Crystal, Symmetry, System, Method, Remark, K0 [GPa]
hexagonal AuMgBa, P6̄2m, -, SevenNet-0 (machine-learned potential), doubtful: it relaxed to a cell whose proportions differ from the given one's by over 8%, 28
triclinic SnCd₂GeP₄, P1, -, PET-OMat-S+D3(BJ) (machine-learned potential), -, 64
monoclinic TiZrSr₂O₆, C2/m, -, GGA-PBEsol, -, 170
triclinic SnCdGePAs, P1, -, r2SCAN meta-GGA, -, 58
monoclinic Cu₃PdAg₄, C2/m, -, SevenNet-0 (machine-learned potential), -, 104
tetragonal AgZrHf, I4mm, -, r2SCAN meta-GGA, -, 115
monoclinic CuLa₃O₆, P2/m, -, r2SCAN meta-GGA, -, 130
Ti2Pt3, Cmcm, -, PET-MAD-S 1.6 (machine-learned potential), -, 171
rhombohedral PbMg₅SSe₅, R3, -, r2SCAN meta-GGA, -, 45
orthorhombic Pt₂Mg, Pnma, -, GGA-PBEsol, -, 180
trigonal AlInPSb, P3m1, in the InGaPSb lattice, GGA-PBEsol, -, 62
orthorhombic AlCo₂Nb₂, Immm, -, GGA-PBEsol, -, 207
orthorhombic NiRh₄Mo₃, Cmm2, -, PET-OMat-S (machine-learned potential), -, 233
orthorhombic WTaAs₂, Imm2, -, MACE-MPA-0 (machine-learned potential), -, 209
L12 TiIr3, Pm-3m, at 2 GPa, HSE06 hybrid DFT, -, 344
rhombohedral Sr₃As₂ (tristrontium diarsenide), R3̄c, -, PET-OMat-S (machine-learned potential), -, 30